Calculated properties

We ran r²SCAN on MnOSe₆Y₄ (space group P6₃mc) (remark: without LO-TO splitting) and found that its highest Γ-point phonon frequency is 398 cm-1.

We ran r²SCAN on Be₃K₄O₅ (space group C2/c) (remark: without LO-TO splitting) and found that its highest Γ-point phonon frequency is 1145 cm-1.

We ran r²SCAN on AgF₆SrZn (space group C2/c) (remark: without LO-TO splitting) and found that its highest Γ-point phonon frequency is 456 cm-1.

When Cs2ThCl6 (space group P-3m1) is calculated with r2SCAN+rVV10 (remark: without LO-TO splitting), the highest Γ-point phonon frequency is 306 cm-1.

When O₇OsTb₃ (space group Cmcm) is calculated with r²SCAN (remark: has imaginary modes; without LO-TO splitting), the highest Γ-point phonon frequency is 862 cm-1.

When F₈MoV₂ (space group C2/m) is calculated with r2SCAN+U (remark: without LO-TO splitting), the highest Γ-point phonon frequency is 626 cm-1.

When Ba2FeAs2O6 (space group C2/m) is calculated with r2SCAN+U (remark: without LO-TO splitting), the highest Γ-point phonon frequency is 796 cm-1.

When AgO₅PZr (space group C2/c) is calculated with r²SCAN (remark: without LO-TO splitting), the highest Γ-point phonon frequency is 1071 cm-1.

We ran r²SCAN on B₆Ba₇GeO₁₈ (space group R3̄) (remark: without LO-TO splitting) and found that its highest Γ-point phonon frequency is 1309 cm-1.

We ran r²SCAN on CoRu (space group Pmma) (remark: without LO-TO splitting) and found that its highest Γ-point phonon frequency is 261 cm-1.

We ran r2SCAN+U on BaNi₄O₁₆SrV₄ (space group I4̄c2) (remark: without LO-TO splitting) and found that its highest Γ-point phonon frequency is 926 cm-1.

We ran r2SCAN+U on BaF₅Fe (space group P2₁/c) (remark: without LO-TO splitting) and found that its highest Γ-point phonon frequency is 568 cm-1.

We ran r²SCAN on LiSrPO4 (space group P61) (remark: without LO-TO splitting) and found that its highest Γ-point phonon frequency is 1112 cm-1.

When Be₃O₄Zn (space group I4̄2m) is calculated with r²SCAN (remark: without LO-TO splitting), the highest Γ-point phonon frequency is 798 cm-1.

When Pd₃Te₂ (space group Cmcm) is calculated with r²SCAN (remark: without LO-TO splitting), the highest Γ-point phonon frequency is 178 cm-1.

We ran r2SCAN+U on CrH₆O₆Rb₃ (space group R3̄c) (remark: has imaginary modes; without LO-TO splitting) and found that its highest Γ-point phonon frequency is 3786 cm-1.